With rev-vdW-DF2, we obtain for hexagonal MoSi2(10-11), Si termination, with F in a subsurface interstitial site (1.4 F atoms/nm², lowest-energy site within 2.15 Å below the surface) a height of F above the clean surface's top atoms of -2.16 Å, a distance from F to the nearest Si of 1.80 Å, a distance from F to the nearest Mo of 2.09 Å and a Bader charge of F of -0.95 e.

Calculations on subsurface F_i in CuAl2(001) (θ phase, Al termination) (1.4 F nm⁻², minimum-energy site for 2.15 Å ≤ depth ≤ 5 Å) with rev-vdW-DF2 yield a height of F above the clean surface's top atoms of -4.54 Å, a distance from F to the nearest Al of 1.80 Å and a Bader charge of F of -1.04 e.

Calculations on subsurface interstitial F under the Ru/Si-terminated CsCl-type RuSi(110) surface (the most weakly bound atom of an adsorbed layer of 9.6 F atoms/nm² (7 per cell), with the others left on the surface, most stable site 2.15 to 4.3 Å deep) with rev-vdW-DF2 yield a height of F above the clean surface's top atoms of -2.40 Å, a distance from F to the nearest Si of 1.67 Å, a distance from F to the nearest other F of the layer of 4.39 Å and a Bader charge of F of -0.92 e.

With rev-vdW-DF2, we obtain for the transition state for diffusion of F into the Ni-terminated δ-Ni2Si(100) surface (axes b < a < c, the most weakly bound atom of an adsorbed layer of 5.7 F atoms/nm² (3 per cell), with the others left on the surface, between its most stable site on the surface and that up to 2.15 Å deep) (remark: the saddle leads to a state with another adatom moved) a height of F above the clean surface's top atoms of -1.40 Å, a distance from F to the nearest Ni of 2.09 Å, a distance from F to the nearest Si of 2.23 Å, a distance from F to the nearest other F of the layer of 3.79 Å and a Bader charge of F of -0.75 e.